First-principles data

## baddeleyite-type hafnium oxide, Co at an interstitial site, charge +1, spin 1, about Ci symmetry, nucleus: O with 4 Hf at 2.17 to 2.27 Å, 2.61 Å from the atom with the most spin, mean of 2 alike
DD-PBE0 on HSE06 geometries results
isotropic part of the ¹⁷O hyperfine tensor: -6.84 MHz
¹⁷O anisotropic hfi parameter (A∥ − a)/2: -1.83 MHz
¹⁷O NQCC: 1.13 MHz
net spin within the atom's Voronoi cell: 0.016 electrons

## α-alumina (R-3c), H at an interstitial site next to H at an interstitial site, charge -1, spin 1/2, about C1 symmetry, nucleus: O with 4 Al at 1.86 to 2.11 Å and 1 H at 2.02 Å, 2.02 Å from the atom with the most spin
DD-PBE0 on HSE06 geometries results
remark: this charge is never the stable one
isotropic part of the ¹⁷O hyperfine tensor: -40.9 MHz
¹⁷O anisotropic hfi parameter (A∥ − a)/2: -10.8 MHz
¹⁷O NQCC: 2.05 MHz
net spin within the atom's Voronoi cell: 0.058 electrons

## alpha-quartz SiO2 (P3221), F on O's site next to F on O's site, charge +1, spin 1/2, about C1 symmetry, nucleus: O with 2 Si at 1.59 to 1.63 Å, 1.59 Å from the atom with the most spin, the lower in isotropic coupling's size of 2 such
DD-PBE0 on HSE06 geometries results
remark: this charge is never the stable one
isotropic part of the ¹⁷O hyperfine tensor: -39.7 MHz
¹⁷O anisotropic hfi parameter (A∥ − a)/2: -7.85 MHz
¹⁷O NQCC: -5.73 MHz
net spin within the atom's Voronoi cell: 0.046 electrons

## IGZO (P2/m), Al incorporated on the Ga sublattice next to a Ga vacancy, Ga and Zn ordered in rows, charge -2, spin 1/2, about Cs symmetry, nucleus: O with 1 Al at 1.83 Å and 2 Zn at 2.08 Å, with the most spin
PBEsol on HSE06 geometries results
isotropic part of the ¹⁷O hyperfine tensor: -24.9 MHz
¹⁷O anisotropic hfi parameter (A∥ − a)/2: -75.6 MHz
¹⁷O NQCC: -5.43 MHz
net spin within the atom's Voronoi cell: 0.509 electrons

## HZO (Pc), Cu incorporated on the Hf sublattice, polar orthorhombic phase, Hf and Zr in alternate (001) planes, charge -2, spin 1/2, about C1 symmetry, nucleus: O with 2 Zr at 2.12 to 2.26 Å and 2 Hf at 2.13 to 2.25 Å, 4.45 Å from the atom with the most spin
HSE06 hybrid DFT results
isotropic part of the ¹⁷O hyperfine tensor: -1.51 MHz
¹⁷O anisotropic hfi parameter (A∥ − a)/2: -0.68 MHz
¹⁷O NQCC: -1.53 MHz
asymmetry parameter η: 0.46
net spin within the atom's Voronoi cell: 0.004 electrons
integrated p spin density inside the atomic PAW sphere: 0.003 electrons